K₄PuO₄ in P1̄, No. 2
functional: r2SCAN+rVV10
average Bader volume of K: 27.6 Å^3
average Bader volume of Pu: 15.6 Å^3
average Bader volume of O: 17.0 Å^3

NaRaPS4 in P21/m
functional: r2SCAN+rVV10
nearest-neighbour bond length d(P–S): 2.02 Å
nearest-neighbour bond length d(Na–S): 2.91 Å
nearest-neighbour bond length d(Ra–S): 3.25 Å

Rb₂MnTeO₆ in P3̄1c, No. 163
functional: r2SCAN+U
distance to the convex hull: 0.0 meV atom⁻¹
crystal density: 4.86 g/cc
formation enthalpy with spin-orbit coupling: -1.678 eV per atom

BaPtSn₂Ge in I4mm, No. 107
functional: hybrid DFT (HSE06)
calculated Eg: 0.00 eV